{"formula": "B4 ZnO", "case": "Ce dopant on a Zn site", "xc": "r²SCAN with HSE06 band edges", "remark": "not checked against measurements", "zero phonon line (hole capture at charge +1) [eV]": 1.66, "relaxation energy (hole capture at charge +1) [eV]": 0.50, "mean phonon energy (hole capture at charge +1) [meV]": 62, "lower bound on the Huang Rhys factor (hole capture at charge +1)": 8.0, "classical barrier to nonradiative capture (hole capture at charge +1) [eV]": 0.68, "emission width at 300 K (hole capture at charge +1) [eV]": 0.45}
{"formula": "orthorhombic Sb₂Se₃", "case": "C dopant on a Sb site, 4c Wyckoff site, 5 Se neighbors, mean distance 2.84 Å", "xc": "DD-RSH-CAM", "remark": "this method missed its lab check on levels", "zero phonon line (hole capture at charge -1) [eV]": 1.25}
{"formula": "zinc-blende BP", "case": "interstitial H atom", "xc": "DD-RSH-CAM", "remark": "not checked against measurements", "zero phonon line (hole capture at charge 0) [eV]": 0.98, "relaxation energy (hole capture at charge 0) [eV]": 0.26, "mean phonon energy (hole capture at charge 0) [meV]": 126, "classical barrier to nonradiative capture (hole capture at charge 0) [eV]": 0.51, "emission peak if radiative (hole capture at charge 0) [eV]": 0.72, "emission width at 300 K (hole capture at charge 0) [eV]": 0.43}
{"formula": "α-quartz GeO2", "sg": "P3121", "case": "As on O's site", "xc": "r²SCAN with HSE06 band edges", "remark": "this method missed its lab check on levels", "zero phonon line (hole capture at charge -1) [eV]": 4.37, "relaxation energy (hole capture at charge -1) [eV]": 1.16, "mean phonon energy (hole capture at charge -1) [meV]": 48, "lower bound on the Huang Rhys factor (hole capture at charge -1)": 24.2, "classical barrier to nonradiative capture (hole capture at charge -1) [eV]": 2.22, "emission width at 300 K (hole capture at charge -1) [eV]": 0.65}
{"formula": "monoclinic HfO₂", "case": "interstitial Cr atom", "xc": "DD-RSH-CAM", "remark": "a lower state may be missing; this method missed its lab check on levels", "zero phonon line (electron capture at charge +3) [eV]": 4.17, "relaxation energy (electron capture at charge +3) [eV]": 1.68, "mean phonon energy (electron capture at charge +3) [meV]": 61, "lower bound on the Huang Rhys factor (electron capture at charge +3)": 27.4, "classical barrier to nonradiative capture (electron capture at charge +3) [eV]": 0.92, "emission peak if radiative (electron capture at charge +3) [eV]": 2.49}
{"formula": "sphalerite ZnTe", "case": "interstitial N atom", "xc": "DD-RSH-CAM", "remark": "a lower state may be missing; this method missed its lab check on levels", "zero phonon line (hole capture at charge -1) [eV]": 1.42, "relaxation energy (hole capture at charge -1) [eV]": 0.58, "mean phonon energy (hole capture at charge -1) [meV]": 24, "lower bound on the Huang Rhys factor (hole capture at charge -1)": 24.5, "classical barrier to nonradiative capture (hole capture at charge -1) [eV]": 0.30, "emission peak if radiative (hole capture at charge -1) [eV]": 0.83}
{"formula": "bixbyite In2O3", "sg": "Ia-3", "case": "La on In's site, on the 24d site with 6 O neighbours at a mean 2.19 Å", "xc": "r²SCAN with HSE06 band edges + a polaron self-interaction correction", "remark": "a charge may not be stable", "zero phonon line (electron capture at charge +1) [eV]": 2.10, "relaxation energy (electron capture at charge +1) [eV]": 0.74, "mean phonon energy (electron capture at charge +1) [meV]": 48, "lower bound on the Huang Rhys factor (electron capture at charge +1)": 15.3, "classical barrier to nonradiative capture (electron capture at charge +1) [eV]": 0.63, "emission width at 300 K (electron capture at charge +1) [eV]": 0.52}
{"formula": "CuAu-ordered GaAlAs₂", "case": "Zr dopant on an Al site, alloy with an ordered atomic arrangement", "xc": "r²SCAN with HSE06 band edges", "remark": "this method missed its lab check on levels", "zero phonon line (hole capture at charge 0) [eV]": 1.24, "relaxation energy (hole capture at charge 0) [eV]": 0.10, "emission width at 300 K (hole capture at charge 0) [eV]": 0.17}
{"formula": "ferroelectric LiTaO₃", "sg": "R3c", "case": "interstitial Na atom", "xc": "r²SCAN with HSE06 band edges", "remark": "a lower state may be missing; the guest may have taken a host atom's site", "zero phonon line (hole capture at charge 0) [eV]": 5.09, "relaxation energy (hole capture at charge 0) [eV]": 1.28, "mean phonon energy (hole capture at charge 0) [meV]": 101, "lower bound on the Huang Rhys factor (hole capture at charge 0)": 12.7, "classical barrier to nonradiative capture (hole capture at charge 0) [eV]": 2.82, "emission width at 300 K (hole capture at charge 0) [eV]": 0.87}
{"formula": "ZnInGaO₄", "sg": "R3m", "case": "Fe dopant on a Ga site", "xc": "HSE06", "remark": "this method missed its lab check on levels", "zero phonon line (electron capture at charge +1) [eV]": 2.28, "relaxation energy (electron capture at charge +1) [eV]": 1.03, "mean phonon energy (electron capture at charge +1) [meV]": 83, "lower bound on the Huang Rhys factor (electron capture at charge +1)": 12.4, "classical barrier to nonradiative capture (electron capture at charge +1) [eV]": 0.39, "emission peak if radiative (electron capture at charge +1) [eV]": 1.26}
{"formula": "2H-WSe₂", "case": "Ir dopant on a W site", "xc": "HSE06", "zero phonon line (electron capture at charge +1) [eV]": 0.88, "relaxation energy (electron capture at charge +1) [eV]": 0.09, "mean phonon energy (electron capture at charge +1) [meV]": 19, "lower bound on the Huang Rhys factor (electron capture at charge +1)": 4.8, "classical barrier to nonradiative capture (electron capture at charge +1) [eV]": 1.71, "emission peak if radiative (electron capture at charge +1) [eV]": 0.79}
{"formula": "B-Nb2O5", "sg": "C2/c", "case": "Cr on Nb's site", "xc": "r²SCAN with HSE06 band edges", "remark": "a charge may not be stable; this method missed its lab check on levels", "zero phonon line (hole capture at charge -1) [eV]": 2.24, "relaxation energy (hole capture at charge -1) [eV]": 0.79, "mean phonon energy (hole capture at charge -1) [meV]": 77, "lower bound on the Huang Rhys factor (hole capture at charge -1)": 10.3, "classical barrier to nonradiative capture (hole capture at charge -1) [eV]": 0.67, "emission width at 300 K (hole capture at charge -1) [eV]": 0.61}
{"formula": "zinc-blende InAs", "sg": "F4̄3m", "case": "Fe dopant on an In site", "xc": "DD-RSH-CAM", "remark": "this method missed its lab check on levels", "zero phonon line (hole capture at charge -1) [eV]": 0.27, "relaxation energy (hole capture at charge -1) [eV]": 0.12, "mean phonon energy (hole capture at charge -1) [meV]": 23, "lower bound on the Huang Rhys factor (hole capture at charge -1)": 5.2, "classical barrier to nonradiative capture (hole capture at charge -1) [eV]": 0.04}
{"formula": "2H-MoSe2", "sg": "P63/mmc", "case": "Cr on Mo's site", "xc": "HSE06", "remark": "this method missed its lab check on levels", "zero phonon line (hole capture at charge -1) [eV]": 0.88}
{"formula": "rhombohedral MoS₂", "case": "Fe dopant on a Mo site", "xc": "r²SCAN+rVV10 with HSE06 band edges", "remark": "this method missed its lab check on levels", "zero phonon line (electron capture at charge 0) [eV]": 0.77, "relaxation energy (electron capture at charge 0) [eV]": 0.08, "mean phonon energy (electron capture at charge 0) [meV]": 28, "lower bound on the Huang Rhys factor (electron capture at charge 0)": 3.0, "classical barrier to nonradiative capture (electron capture at charge 0) [eV]": 1.39, "emission width at 300 K (electron capture at charge 0) [eV]": 0.16}
{"formula": "HfZrO₄", "sg": "Cmmm", "case": "P dopant on an O site, 4g site, 1 × Hf + 2 × Zr at avg. 2.10 Å", "xc": "r²SCAN with HSE06 band edges", "remark": "this method missed its lab check on levels", "zero phonon line (hole capture at charge -1) [eV]": 2.76, "relaxation energy (hole capture at charge -1) [eV]": 1.02, "mean phonon energy (hole capture at charge -1) [meV]": 51, "lower bound on the Huang Rhys factor (hole capture at charge -1)": 19.9, "classical barrier to nonradiative capture (hole capture at charge -1) [eV]": 0.74, "emission width at 300 K (hole capture at charge -1) [eV]": 0.62}
{"formula": "t-ZrO₂", "case": "Be dopant on a Zr site", "xc": "r²SCAN with HSE06 band edges", "zero phonon line (electron capture at charge +4) [eV]": 4.67, "relaxation energy (electron capture at charge +4) [eV]": 1.10, "mean phonon energy (electron capture at charge +4) [meV]": 84, "lower bound on the Huang Rhys factor (electron capture at charge +4)": 13.1, "classical barrier to nonradiative capture (electron capture at charge +4) [eV]": 2.89, "emission width at 300 K (electron capture at charge +4) [eV]": 0.75}
{"formula": "zinc-blende GeSi", "sg": "F4̄3m", "case": "Ni dopant on a Si site", "xc": "DD-RSH-CAM", "remark": "this method missed its lab check on levels", "zero phonon line (electron capture at charge 0) [eV]": 0.62, "relaxation energy (electron capture at charge 0) [eV]": 0.22, "mean phonon energy (electron capture at charge 0) [meV]": 23, "lower bound on the Huang Rhys factor (electron capture at charge 0)": 9.3, "classical barrier to nonradiative capture (electron capture at charge 0) [eV]": 0.19, "emission peak if radiative (electron capture at charge 0) [eV]": 0.41}
{"formula": "Pb₂ZrTiO₆", "sg": "R3m", "case": "Ce dopant on a Pb site, substitutional site 3a, coordination number 9 with O ligands, mean bond length at the site 2.77 Å", "xc": "DD-RSH-CAM", "remark": "not checked against measurements", "zero phonon line (electron capture at charge +2) [eV]": 3.04, "relaxation energy (electron capture at charge +2) [eV]": 1.52, "mean phonon energy (electron capture at charge +2) [meV]": 63, "classical barrier to nonradiative capture (electron capture at charge +2) [eV]": 0.38, "emission peak if radiative (electron capture at charge +2) [eV]": 1.52, "emission width at 300 K (electron capture at charge +2) [eV]": 0.79}
{"formula": "rock-salt MgO", "case": "interstitial Cr atom", "xc": "DD-RSH-CAM", "remark": "a lower state may be missing; the guest may have taken a host atom's site; this method missed its lab check on levels", "zero phonon line (electron capture at charge +3) [eV]": 4.57, "relaxation energy (electron capture at charge +3) [eV]": 2.01, "mean phonon energy (electron capture at charge +3) [meV]": 77, "lower bound on the Huang Rhys factor (electron capture at charge +3)": 26.1, "classical barrier to nonradiative capture (electron capture at charge +3) [eV]": 0.82, "emission peak if radiative (electron capture at charge +3) [eV]": 2.56}
{"formula": "zinc-blende AlAs", "sg": "F4̄3m", "case": "interstitial Ru atom", "xc": "DD-RSH-CAM", "remark": "a lower state may be missing; this method missed its lab check on levels", "zero phonon line (electron capture at charge +1) [eV]": 1.31, "relaxation energy (electron capture at charge +1) [eV]": 0.26, "mean phonon energy (electron capture at charge +1) [meV]": 29, "lower bound on the Huang Rhys factor (electron capture at charge +1)": 8.7, "classical barrier to nonradiative capture (electron capture at charge +1) [eV]": 1.10, "emission peak if radiative (electron capture at charge +1) [eV]": 1.06}
{"formula": "h-BN", "sg": "P6₃/mmc", "case": "Ce dopant on a B site", "xc": "HSE06", "remark": "not checked against measurements", "zero phonon line (electron capture at charge +1) [eV]": 3.32, "relaxation energy (electron capture at charge +1) [eV]": 0.59, "mean phonon energy (electron capture at charge +1) [meV]": 110, "lower bound on the Huang Rhys factor (electron capture at charge +1)": 5.4, "classical barrier to nonradiative capture (electron capture at charge +1) [eV]": 3.13, "emission peak if radiative (electron capture at charge +1) [eV]": 2.73}
{"formula": "cadmoselite (CdSe)", "case": "interstitial Cr atom", "xc": "HSE06", "remark": "a lower state may be missing; this method missed its lab check on levels", "zero phonon line (hole capture at charge +1) [eV]": 0.87, "relaxation energy (hole capture at charge +1) [eV]": 0.53, "mean phonon energy (hole capture at charge +1) [meV]": 16, "lower bound on the Huang Rhys factor (hole capture at charge +1)": 33.0, "classical barrier to nonradiative capture (hole capture at charge +1) [eV]": 0.05}
{"formula": "tetragonal BaTiO3", "sg": "P4mm", "case": "Sb on Ti's site", "xc": "DD-RSH-CAM", "remark": "the perfect host is probably unstable at 0 K; this method missed its lab check on levels", "zero phonon line (hole capture at charge 0) [eV]": 3.39, "relaxation energy (hole capture at charge 0) [eV]": 1.05, "mean phonon energy (hole capture at charge 0) [meV]": 83, "lower bound on the Huang Rhys factor (hole capture at charge 0)": 12.7, "classical barrier to nonradiative capture (hole capture at charge 0) [eV]": 1.29, "emission peak if radiative (hole capture at charge 0) [eV]": 2.33}